When incorporated water (one molecule, as H2O or two hydroxyls) in amorphous In-Ga-Zn-O with [In]:[Ga]:[Zn] = 3:1:2 (at a site beside a void where it rests at charge 0 as two hydroxyls, with O bonded to Ga at 1.86 Å, Zn at 2.02 Å, and O bonded to In at 2.11 Å, In at 2.33 Å) is calculated with HSE06 (relaxed in HSE06) (remark: a learned potential made the glass; not checked against measurements, and a related check on crystals missed; one site in one model), the energy of the dissociated state (two OH groups) relative to the molecular state is -0.71 eV.